Simulation summary

According to DFT (r2SCAN), Fe$_2$Si$_3$ (P$\bar{3}$m1, #164) has a bare conduction-electron plasma energy E$_p$ of 4.81 eV, an unscreened plasma energy (minimum over polarisation directions) of 4.24 eV, an energy of the lowest plasmon mode of 22.00 eV, a solar absorptivity of the opaque material of 50 %, a VLT (10 nm film) of 41 % and a bandwidth of hyperbolic dispersion of 0.00 eV.

According to r2SCAN+rVV10, Sn$_4$BiSb$_2$ (R$\bar{3}$m, #166) has a bare conduction-electron plasma energy E$_p$ of 6.02 eV, an unscreened plasma energy (minimum over polarisation directions) of 4.86 eV, an energy of the lowest plasmon mode of 14.34 eV, a −ε$_1$/ε$_2$ at 633 nm of 1.9, a solar absorptivity of the opaque material of 14 % and a VLT (10 nm film) of 14 %.

At the DFT (r2SCAN) level, Zr4RhPd (Cmmm) shows a bare conduction-electron plasma energy E$_p$ of 4.28 eV, an unscreened plasma energy (minimum over polarisation directions) of 4.17 eV, an energy of the lowest plasmon mode of 13.04 eV, a −ε$_1$/ε$_2$ at 633 nm of 0.22, a solar absorptivity of the opaque material of 38 % and a VLT (10 nm film) of 18 %.

At the DFT (r2SCAN) level, Ca$_2$Ga$_3$Ge (Pmm2, #25) shows a bare conduction-electron plasma energy E$_p$ of 3.51 eV, an unscreened plasma energy (minimum over polarisation directions) of 3.25 eV, an energy of the lowest plasmon mode of 13.46 eV, an interband absorption edge of 0.62 eV, a solar absorptivity of the opaque material of 56 % and a VLT (10 nm film) of 17 %.

At the DFT (r2SCAN) level, Y$_4$CuGa$_{12}$ (Im$\bar{3}$m, #229) shows a bare conduction-electron plasma energy E$_p$ of 4.29 eV, an energy of the lowest plasmon mode of 14.26 eV, a −ε$_1$/ε$_2$ at 633 nm of 0.47, a solar absorptivity of the opaque material of 29 %, a VLT (10 nm film) of 13 % and an avg. Im ε$_{inter}$ for λ from 800 to 2500 nm of 61.

At the DFT (r2SCAN) level, ScHfFeCo (P4mm, #99) shows a bare conduction-electron plasma energy E$_p$ of 3.51 eV, an unscreened plasma energy (minimum over polarisation directions) of 3.35 eV, an energy of the lowest plasmon mode of 15.01 eV, a solar absorptivity of the opaque material of 48 %, a VLT (10 nm film) of 23 % and a bandwidth of hyperbolic dispersion of 0.00 eV.

According to DFT (r2SCAN), LaYZn2Ga2 (P-3m1) has a bare conduction-electron plasma energy E$_p$ of 3.50 eV, an unscreened plasma energy (minimum over polarisation directions) of 2.38 eV, an energy of the lowest plasmon mode of 13.12 eV, a −ε$_1$/ε$_2$ at 633 nm of 0.05, a solar absorptivity of the opaque material of 46 % and a VLT (10 nm film) of 32 %.

At the DFT (r2SCAN) level, Ca$_2$Ir$_2$InSn$_3$ (Cm, #8) shows a bare conduction-electron plasma energy E$_p$ of 4.30 eV, an unscreened plasma energy (minimum over polarisation directions) of 3.56 eV, a solar absorptivity of the opaque material of 47 %, a VLT (10 nm film) of 32 % and an avg. Im ε$_{inter}$ for λ from 800 to 2500 nm of 24.

According to r2SCAN+rVV10, La$_4$GeS$_3$ (I4/mmm, #139) has a bare conduction-electron plasma energy E$_p$ of 3.86 eV, an unscreened plasma energy (minimum over polarisation directions) of 3.63 eV, an energy of the lowest plasmon mode of 12.27 eV, a solar absorptivity of the opaque material of 60 %, a VLT (10 nm film) of 56 % and a bandwidth of hyperbolic dispersion of 0.00 eV.

At the DFT (r2SCAN) level, Y2NiIrAl4 (Amm2) shows a bare conduction-electron plasma energy E$_p$ of 3.79 eV, an unscreened plasma energy (minimum over polarisation directions) of 2.87 eV, an energy of the lowest plasmon mode of 15.37 eV, a −ε$_1$/ε$_2$ at 633 nm of 0.09, a solar absorptivity of the opaque material of 44 % and a VLT (10 nm film) of 27 %.

At the r2SCAN+rVV10 level, AgSbTe (C2/m, #12) shows a bare conduction-electron plasma energy E$_p$ of 4.41 eV, an unscreened plasma energy (minimum over polarisation directions) of 2.81 eV, an energy of the lowest plasmon mode of 15.43 eV, a −ε$_1$/ε$_2$ at 633 nm of 0.07, a solar absorptivity of the opaque material of 39 % and a VLT (10 nm film) of 17 %.

At the DFT (r2SCAN) level, WMo (Fd$\bar{3}$m, #227) shows a bare conduction-electron plasma energy E$_p$ of 7.49 eV, an energy of the lowest plasmon mode of 10.90 eV, a solar absorptivity of the opaque material of 36 %, a VLT (10 nm film) of 16 % and an avg. Im ε$_{inter}$ for λ from 800 to 2500 nm of 22.